Computed values

PbMgS2 [R3m], at 3 GPa | PBE0@PBE | theoretical VBM–CBM gap: 2.4 eV
K2TaNbO6 [R3m], -2.25% biaxial strain in the (0001) plane | HSE06 | theoretical VBM–CBM gap: 3.5 eV; vs observed: unstrained KTa0.5Nb0.5O3 (alloy): band gap 3.6 eV